DFT results

When a Si atom (in C7H20NSi, which has no bond to the surface; bonded to 3 C and N) of reacted SiMe3(NEt2) (turned into C7H20NSi (with H from the slab, with no bond to the surface)) on Ru(0001) fully covered with fcc-site H (coverage 0.99 per nm²) is calculated with r2SCAN ΔSCF on r2SCAN+rVV10 geometries (remark: not checked against measurements; other products may be lower; the hole is probably overscreened in this small cell; a charge-transfer final state, so the main line may lie higher), the core-level Si 2p3/2 binding-energy shift (relative to Si bonded to N and 3 C in gaseous SiMe3(NEt2), after adding the adsorbate-free surface's work function) is 1.89 eV and the final-state (screening) part of the Si 2p3/2 shift (relative to Si bonded to N and 3 C in gaseous SiMe3(NEt2), after adding the adsorbate-free surface's work function) is -1.38 eV.

When a Si atom (in Cl4HOSi2; bonded to 3 Cl and Si) of the adsorbed product of the step O-Si(SiCl3)Cl2* + H2O → O-Si(SiCl3)Cl(OH)* + HCl (earlier: Si2Cl6 binds at O-H and loses Cl as HCl; SiCl3 = trichlorosilyl) on a-SiO2 functionalized with OH at 4.1 groups/nm² (coverage 0.69 per nm²) is calculated with HSE06 ΔSCF on r2SCAN+rVV10 geometries (remark: not checked against measurements; one small patch, and a learned potential made the glass; the surface is metastable, as it has a lower form; the product may have lower forms), the BE(Si 2p3/2) − BE(Si 2p3/2, Si bonded to 3 Cl and Si in Si2Cl6 gas) is -0.65 eV.

When a Si atom (in HISi; bonded to H and I, and to O and Ir of the surface) of reacted SiH2I2 (split into HISi (on Ir and O), OH (with O from the slab, with no bond to the surface) and I (on Ir)) on Ir(111)-(2×2)-O (θ = 1/4, fcc sites) (coverage 0.98 per nm²) is calculated with PBEsol ΔSCF on r2SCAN+rVV10 geometries (remark: not checked against measurements; other products may be lower), the EB(Si 2p3/2) + Φ(adsorbate-free surface) − EB(Si 2p3/2, Si bonded to 2 H and 2 I in SiH2I2 gas) is -1.85 eV.

When a Si atom (bonded to C and 3 Cl, and to O of the surface) of intact adsorbed Si(nPr)Cl3 on amorphous Al2O3 with 7.2 OH per nm² (coverage 0.90 per nm²) is calculated with r2SCAN ΔSCF on r2SCAN+rVV10 geometries (remark: not checked against measurements; one small patch, and a learned potential made the glass; the surface is metastable, as it has a lower form; at best metastable, as a reacted form is lower; a bond of the surface opens), the core-level Si 2p3/2 binding-energy shift (relative to Si bonded to C and 3 Cl in gaseous Si(nPr)Cl3) is -0.91 eV, the initial-state part of the Si 2p3/2 shift (relative to Si bonded to C and 3 Cl in gaseous Si(nPr)Cl3) is -0.05 eV and the final-state (screening) part of the Si 2p3/2 shift (relative to Si bonded to C and 3 Cl in gaseous Si(nPr)Cl3) is -0.86 eV.